DFT results

Ba2SrAl2As4 (space group P-1) / r²SCAN / a-axis length 4.194 Å / b 7.959 Å / c-axis lattice parameter 8.463 Å
In8PAs6Sb (space group Cm), Cd substituting for In (site 8 of 8), 1 in 16 / r²SCAN / a-axis length 29.56 Å / b 4.287 Å / c-axis lattice parameter 7.534 Å / average nearest-neighbor distance at the 4-coordinate dopant site 2.623 Å / change in average atomic volume -0.368 %
corundum-type Ga$_{2}$O$_{3}$, $\mathrm{Au_{Ga}}$, 25% Au doping / HSE06 / a-axis length 5.126 Å / c-axis lattice parameter 13.73 Å / average nearest-neighbor distance at the 6-coordinate dopant site 2.179 Å / change in average atomic volume 8.150 %
Ta$_{2}$Sn$_{3}$Se$_{10}$ (space group P$\bar{1}$, no. 2), $\mathrm{Bi_{Sn}}$ (site 1 of 2), 1 out of 6 / r2SCAN+D3(BJ) / a-axis length 3.708 Å / b 7.220 Å / c-axis lattice parameter 14.55 Å / average nearest-neighbor distance at the 6-coordinate dopant site 2.845 Å / change in average atomic volume 1.311 %
YZr$_{2}$Ni$_{9}$ (space group P4/mmm, no. 123) / r²SCAN / a-axis length 3.748 Å / c-axis lattice parameter 11.25 Å
Sc4TiIr5 (space group P4/mmm) / PBEsol / a-axis length 3.082 Å / c-axis lattice parameter 16.77 Å
CaY$_{2}$Au$_{3}$ (space group P4/mmm, no. 123), $\mathrm{Ni_{Au}}$ (14-fold site), 1 out of 12 / r²SCAN / a-axis length 3.583 Å / c-axis lattice parameter 10.75 Å / average nearest-neighbor distance at the 14-coordinate dopant site 3.253 Å / change in average atomic volume -1.252 %
gamma-Na$_{2}$MoO$_{4}$ / HSE06 / a-axis length 6.444 Å / b 10.50 Å / c-axis lattice parameter 12.71 Å
PdSn$_{5}$ (space group Fmmm, no. 69) / r²SCAN (remark: doubtful: the k-mesh, or the interpolation on it, may be too coarse) / a-axis length 9.381 Å / b 9.437 Å
PoGa$_{2}$Se$_{4}$ (space group I4/m, no. 87) / HSE06 / a-axis length 7.796 Å / c-axis lattice parameter 6.440 Å / crystallographic density D$_{x}$ 5.638 g/cm3 / average nearest-neighbor distance 2.495 Å / minimum interatomic distance 2.431 Å
Hf2NbWC4 (space group P-1), Mo substituting for Nb, 1 in 4 / r²SCAN / a-axis length 3.183 Å / b 5.507 Å / c-axis lattice parameter 5.546 Å / average nearest-neighbor distance at the 6-coordinate dopant site 2.246 Å / change in average atomic volume -0.469 %
Rh2Ni (space group Pmmn) / r²SCAN / a-axis length 2.650 Å / b 3.709 Å / c-axis lattice parameter 7.848 Å / crystallographic density D$_{x}$ 11.39 g/cm3 / average nearest-neighbor distance 2.523 Å / minimum interatomic distance 2.479 Å
pyrite-type SnO2 (space group Pa-3), W substituting for Sn, 1 in 8 / r²SCAN / a-axis length 5.119 Å / average nearest-neighbor distance at the 6-coordinate dopant site 2.020 Å / change in average atomic volume 0.576 %
MoSi2-type Au$_{2}$Al (space group I4/mmm, no. 139), $\mathrm{As_{Al}}$, 1 out of 9 / r²SCAN / a-axis length 3.386 Å / c-axis lattice parameter 8.705 Å / average nearest-neighbor distance at the 14-coordinate dopant site 3.007 Å / change in average atomic volume 1.580 %
Bi2Sb4Se3Te6 (space group P1) / r2SCAN+D3(BJ) / a-axis length 4.227 Å / b 10.51 Å / c-axis lattice parameter 11.21 Å
RuAl2 (space group I4/mmm), Cd substituting for Ru, 1 in 16 / r²SCAN / a-axis length 3.145 Å / c-axis lattice parameter 8.443 Å / average nearest-neighbor distance at the 14-coordinate dopant site 2.858 Å / change in average atomic volume 1.444 %